Simulation summary

Formula, System, Functional, Remark, Result
otherwise hydrogen-covered silicon (001)-(2×1) surface, "reaction BH3(g) → BH2* + H* (dissociative adsorption) at the two atoms of one dimer (bare Si and bare Si), 2.36 nm² cell", HSE06-D3(BJ)//r2SCAN+rVV10 with a CCSD(T) cluster correction, r2SCAN+rVV10 missed its lab check on barriers; a higher saddle may lie on the way; the saddle covers only a later part of the step; the saddle covers only part of the step, reverse barrier 0.10 eV
"AlN (0001) growth surface, 2×2, with N adatoms and H surface coverage", "reaction Ga(C2H5)3(g) + H* → Ga(C2H5)2* + C2H6(g) (exchange with a surface group; the molecule's C atom bonds to the surface group's H atom, and the rest of the molecule stays on the surface) at a surface N adatom, 1.00 nm² cell", HSE06-D3(BJ)//r2SCAN+rVV10, not checked against measurements; a higher saddle may lie on the way; a lower path may exist; the saddle covers only a later part of the step; the saddle covers only part of the step, reverse activation energy from the adsorbed products 0.68 eV
"OH-covered SiO2 (0001) surface (α-quartz model) with 9.7 silanediol-type hydroxyls per nm², counted as OH", "etch step (*O)2SiF2 + HF(g) + NH3(g) → (*O)SiF3 + *OH + NH3(g) (HF breaking the Si-O back bond, with NH3 as the proton's relay), 1.44 nm² cell", HSE06-D3(BJ)//r2SCAN+rVV10, r2SCAN+rVV10 missed its lab check on barriers; a barrierless path may exist; a higher saddle may lie on the way; the saddle covers only a later part of the step; the saddle covers only part of the step, reverse activation energy from the adsorbed products 0.17 eV
"hydroxylated hexagonal La2O3(0001), with 10.0 OH per nm²", "reaction OH* + phenol → OPh* + H2O (surface group's replacement), 1.20 nm² cell", rev-vdW-DF2//r2SCAN+rVV10, not checked against measurements; a barrierless path may exist; a higher saddle may lie on the way; the product isn't quite the equation's; the saddle covers only a later part of the step; the saddle covers only part of the step, "E_rev‡, largest minimum-to-saddle rise 0.11 eV"